Simulation summary

We ran MACE-MPA-0 (machine-learned potential) on Li<sub>2</sub>In<sub>2</sub>SiGe<sub>3</sub>O<sub>12</sub> in P1, no. 1 and found that its lowest optical phonon frequency at Γ (imaginary shown as negative) is 88.50 cm^-1.

When WCo in P-6m2, no. 187 is calculated with DFT (PBEsol), the lowest optical phonon frequency at Γ (imaginary shown as negative) is 150.4 cm^-1.

We ran DFT-LDA on Al2NP in P3m1 (+0.5% biaxial strain in the (0001) plane) and found that its lowest optical phonon frequency at Γ (imaginary shown as negative) is 148.6 cm^-1.

We ran DFT (PBEsol) on perovskite magnesium metagermanate in Pnma, no. 62 and found that its lowest optical phonon frequency at Γ (imaginary shown as negative) is -65.12 cm^-1, its average high-frequency dielectric constant is 4.027 and its orientationally averaged refractive index in the long-wavelength limit is 2.007. In the lab, MgGeO3 (phase not stated) shows a refractive index of 1.755 (at 589 nm, middle principal value).

When SnGeSi<sub>4</sub> in Imm2, no. 44 (-2.25% biaxial strain parallel to (001)) is calculated with DFT (PBEsol), the lowest optical phonon frequency at Γ (imaginary shown as negative) is 66.94 cm^-1.

We ran GFN1-xTB (tight binding) on titanium(IV) oxide (TiO<sub>2</sub>) in P3<sub>2</sub>21, no. 154 (+0.8% biaxial strain parallel to (0001)) and found that its lowest optical phonon frequency at Γ (imaginary shown as negative) is 43.81 cm^-1.

We ran PET-MAD-S 1.6 (machine-learned potential) on ZrTiN<sub>2</sub> in P4/mmm, no. 123 (uniaxial strain ∥ [001]: +1.5%) and found that its lowest optical phonon frequency at Γ (imaginary shown as negative) is 189.4 cm^-1.

When a sheet of Ge<sub>2</sub>P<sub>2</sub>Te (biaxially strained in plane by +2.4%) is calculated with MACE-MPA-0 (machine-learned potential), the lowest optical phonon frequency at Γ (imaginary shown as negative) is 14.92 cm^-1.

We ran MACE-MPA-0 (machine-learned potential) on wurtzite gallium mononitride in P6<sub>3</sub>mc, no. 186 and found that its lowest optical phonon frequency at Γ (imaginary shown as negative) is 136.2 cm^-1.

When CaLaFeTiO<sub>6</sub> in F-43m, no. 216 is calculated with MACE-MPA-0 (machine-learned potential), the lowest optical phonon frequency at Γ (imaginary shown as negative) is -212.3 cm^-1.

When InSbSTe<sub>2</sub> in R3m, no. 160 is calculated with PET-OMat-S (machine-learned potential), the lowest optical phonon frequency at Γ (imaginary shown as negative) is 24.59 cm^-1.

When TaVO<sub>4</sub> in Pmn2<sub>1</sub>, no. 31 is calculated with SevenNet-0 (machine-learned potential), the lowest optical phonon frequency at Γ (imaginary shown as negative) is 53.80 cm^-1.